Calculated properties

| Formula | Space group | Case | Theory | Remark | Result |
|---|---|---|---|---|---|
| monoclinic hafnium oxide | - | silicon-tungsten pair (Si(Hf)–W(Hf)), net spin moment: 0 μB for charge +2, 1 μB for charge +1 | DFT-HSE06 | - | ΔQ in the one-dimensional configuration coordinate diagram (+2/+1) 1.56 amu^½ Å; maximum atomic displacement between charge states +2 and +1 0.11 angstrom |
| cubic Mo3Si (trimolybdenum silicide) | Pm-3n | interstitial iridium diffusion | DFT-r2SCAN | - | iridium Bader net charge in the minimum-energy state -2.21 e; magnetic moment of the iridium atom in the minimum-energy configuration 0 μ_B; relaxation volume Ω_rel of the lowest-energy state 24.0 Å³; minimum Ir-Si distance in the ground state 2.13 angstrom; minimum Ir-Mo distance in the ground state 2.48 angstrom |
| W(NtBu)2(NMe2)2 adsorbed on 4H-SiC(0001), with one H on each top Si atom | - | coverage 0.64 per nm², intact | HSE06-D3//r²SCAN+rVV10 | not checked against measurements | adsorption energy, negative when adsorption is favourable -0.86 eV |
| freestanding (100)-oriented cubic fluorite CeO2 (Fm-3m) film 6 cation layers thick | - | -2% in-plane biaxial strain, unpassivated | r²SCAN+rVV10 | not checked against measurements | ECoN in cation layer 1 from the surface (mean of both sides) 5.4; ECoN in cation layer 2 from the surface (mean of both sides) 7.6; ECoN in cation layer 3 from the surface (mean of both sides) 7.9 |
| monoclinic ZrO2 | P21/c | Hf on Zr's site next to Si on Zr's site, charge -1, C1 symmetry, local vibrational mode: the highest of 2, mainly a stretch of O-Si | DFT-r2SCAN | its lab check passed, but had no case like this | ²⁸Si→³⁰Si isotope shift of the harmonic frequency for the defect's Si atom -4.7 cm⁻¹; ¹⁶O → ¹⁸O isotope shift of the harmonic frequency for an O atom 1.66 Å from the defect Si atom -32.3 cm⁻¹ |
| isolated neutral La–Re atom pair | - | lowest electronic state found, relative to the separated-atom limit | scalar-relativistic ωB97M-V | not checked against measurements; lacks spin-orbit coupling, which matters here | E_int at R = 1.1 Å 193.5 eV; E_int at R = 1.2 Å 119.4 eV; E_int at R = 1.3 Å 73.05 eV; E_int at R = 1.4 Å 43.88 eV; E_int at R = 1.5 Å 25.44 eV; E_int at R = 1.6 Å 13.85 eV |
| H-covered Al0.5Ga0.5N(0001) | - | reaction H* + H* → H2(g) (recombinative desorption) at two neighbouring top atoms (Ga-H and Ga-H), H on three top atoms in four, 1.02 nm² cell | HSE06-D3(BJ)//r²SCAN+rVV10 | its k-points omit Γ, so the gap may be too wide; one random arrangement of the alloy | E_LUMO of the reacted slab vs. vacuum (any gas-phase product removed) -3.90 eV |
| monoclinic InGaZnO4 (IGZO) | P2/m | rhodium on the gallium site (Rh(Ga)), Ga and Zn ordered in rows, charge 0, spin 1, about Cs symmetry, nucleus: Ga with 5 O at 1.90 to 2.08 Å, 3.07 Å from the atom with the most spin | DD-PBE0 on HSE06 geometries | the isotropic part lacks core polarization | isotropic hyperfine parameter a(⁶⁹Ga) -9.93 MHz; Ga-69 dipolar hyperfine constant A_dip (A∥ = A_iso + 2A_dip) 0.46 MHz |
| wurtzite GaN | P63mc | Li on Ga's site next to Mn on Ga's site, charge +1, spin 1/2, about Cs symmetry, nucleus: N with 3 Ga at 1.94 Å, 5.13 Å from the atom with the most spin | DD-PBE0 on HSE06 geometries | the ground state is unsure; may not be the lowest state of this charge; may be spin-contaminated | ¹⁴N isotropic hyperfine coupling constant -25.5 MHz; nitrogen-14 anisotropic hyperfine parameter (A∥ − a)/2 -35.1 MHz; quadrupolar coupling constant CQ for nitrogen-14 4.18 MHz; Voronoi atomic spin population ρ -0.755 electrons |
| Al(CH3)2Cl adsorbed on Al-terminated RuAl(100) precovered with 5.6 Cl per nm² | - | 1.07 nm² cell | r²SCAN+rVV10//rev-vdW-DF2 | the same calculation in rev-vdW-DF2 missed its lab check on clean surfaces; the search may have missed a lower arrangement of the layer | surface binding energy of the adsorbate, Eb (negative if bound) -2.08 eV; coverage-induced change in adsorption energy from the clean surface (positive if weaker) -0.13 eV |
| gaseous Ge(OAc)2 | - | name: bis(acetato)germanium | G0W0@ωB97X-D3(BJ)//ωB97X-D3(BJ) | - | negative of the energy of occupied level 7 relative to vacuum, counted from the highest, degenerate levels grouped 14.9 eV; negative of the energy of occupied level 8 relative to vacuum, counted from the highest, degenerate levels grouped 16.1 eV; negative of the energy of occupied level 9 relative to vacuum, counted from the highest, degenerate levels grouped 16.4 eV; negative of the energy of occupied level 10 relative to vacuum, counted from the highest, degenerate levels grouped 16.5 eV; negative of the energy of occupied level 11 relative to vacuum, counted from the highest, degenerate levels grouped 16.9 eV; negative of the energy of occupied level 12 relative to vacuum, counted from the highest, degenerate levels grouped 17.0 eV |
| otherwise H-terminated Ge(110) | - | reaction Si2Cl6(g) → Si2Cl5* + Cl* (dissociative adsorption) at two bonded surface atoms (bare Ge and bare Ge), 1.36 nm² supercell | RPBE//r²SCAN+rVV10 | not checked against measurements | adsorption energy prior to reaction, negative for binding 0.36 eV; reaction energy from separated reactants to product 0.01 eV |
| Zn-doped wurtzite BeO with Zn on 41.7% of cation sites | - | cell relaxed to zero stress, single Be28Zn20O48 SQS, all units switched together via the layered hexagonal phase | r²SCAN+rVV10 | - | transition-state cell volume normalised by the number of cation sites 18.18 Å³; transition-state c/a ratio 1.566; computed band gap Eg (at the transition state) 3.3 eV |
| BN (boron nitride) | - | struck N lattice atom, hexagonal BN structure, atom with 3 B neighbours, 192 atoms at 0 K, lattice from r2SCAN+rVV10, recoil direction [0.16 -1 0.84 0.47] (60° from a bond), passing 1.0 Å from the N atom 4.2 Å along the path | r²SCAN molecular dynamics | not checked against measurements | minimum recoil energy to leave any persistent lattice defect 23.7 eV; displacement threshold Td for generating any Frenkel pair 23.7 eV |
| amorphous In-Ga-Zn-O (In:Ga:Zn = 1:1:4) | - | O atom (bonded to 2 In and 2 Zn; 2.88 Å from the defect) at an O vacancy holding one H (charge +1; as H on metal; the missing O was bonded to 2 In and 2 Zn; nearest metals In at 1.9 Å, Zn at 2.0 Å, Zn at 2.2 Å, In at 3.0 Å and Ga at 3.0 Å) | DFT-r2SCAN | not checked against measurements; a learned potential made the glass; without the cell's charged background, about 0.2 eV higher per unit of positive charge; with the core hole its sign may differ | initial-state ΔBE(O 1s) vs. the O mean in the defect-free film 0.09 eV; ΔEB(O 1s, initial state) with respect to the same site in the defect-free cell 0.09 eV |
| Al(C2H5)2(hfac) adsorbed on Al/Cu-terminated η2-CuAl(001) (axes b < c < a) | - | hfac: hexafluoroacetylacetonate | optB88-vdW//rev-vdW-DF2 | the same calculation in rev-vdW-DF2 missed its lab check on binding energies | harmonic free energy of adsorption at 10 Pa and 200 °C -1.58 eV; harmonic free energy of adsorption at 10 Pa and 300 °C -1.24 eV; harmonic free energy of adsorption at 10 Pa and 400 °C -0.91 eV |